Computed values

Within r²SCAN ΔSCF on r²SCAN+rVV10 geometries, a surface Co atom (bonded to 7 Si, and to Mg of the adsorbate; 0.6 Å below the adsorbate-free surface's top heavy atom) beside intact adsorbed MgCp2 on bare CoSi2(111), ending in a Si-Co-Si trilayer (coverage 0.91 per nm²) (remark: its lab check passed, but had no case like this; partly dissociated, with a bond stretched by over 18%) is found to have a core-level Co 2p3/2 binding-energy shift (relative to the substrate's own line) of -0.01 eV, an initial-state part of the Co 2p3/2 shift (relative to the substrate's own line) of 0.07 eV and a final-state (screening) part of the Co 2p3/2 shift (relative to the substrate's own line) of -0.08 eV.
Within RPBE ΔSCF on r²SCAN+rVV10 geometries, a surface Co atom (bonded to H and 9 Co; level with the adsorbate-free surface's top heavy atom; one of 3 alike) beside adsorbed atomic H on bare Co(0001) surface (1.19 nm⁻² coverage) (remark: about the mean of a spin-split line) is found to have a core-level Co 2p3/2 binding-energy shift (relative to the substrate's own line) of -0.14 eV.
A Co atom (bonded to 7 C, and to 2 Al of the surface) of intact adsorbed CoCp(CO)2 on bare RuAl(110) (coverage 1.00 per nm²) was studied in PBEsol ΔSCF on r²SCAN+rVV10 geometries (remark: not checked against measurements; less sure for a transition metal in a compound), where its core-level Co 2p3/2 binding-energy shift (relative to Co bonded to 7 C in gaseous CoCp(CO)2, after adding the adsorbate-free surface's work function) equals -2.57 eV.